MACE-MPA-0 (machine-learned potential) gives CaPbNb₂O₆ [No. 38] an energy relative to the P4mm phase of 1.91 meV per atom.

DFT (PBE) predicts that cubic perovskite lead titanate (starting from the Pm-3m structure) has an energy relative to the P4mm phase of 43.78 meV per atom.

AM05 predicts that AgIn [Pm-3m] (remark: doubtful: it includes the strain energy of another functional's geometry) has an energy relative to the P4mm phase of 27.86 meV per atom.

DFT (PBE) gives cubic barium titanate [No. 221] (remark: doubtful: it includes the strain energy of another functional's geometry) an energy relative to the P4mm phase of 7.47 meV per atom.